DFT results

Y₃Rh₉In₃Si₂ (space group P6̄2m, no. 189) / r²SCAN / field gradient Vzz (Y) 4.17 ×10²¹ V/m² / field gradient's asymmetry (Y) 0.11 / field gradient Vzz (In) 1.71 ×10²¹ V/m² / field gradient's asymmetry (In) 0.89 / quadrupole coupling size (In) 31.9 MHz / highest NQR line (In) 4.96 MHz
Sc₄Ru₅In (space group P4/mmm, no. 123) / r²SCAN / field gradient Vzz (In) -3.52 ×10²¹ V/m² / field gradient's asymmetry (In) 0.00 / quadrupole coupling size (In) 65.6 MHz / highest NQR line (In) 10.9 MHz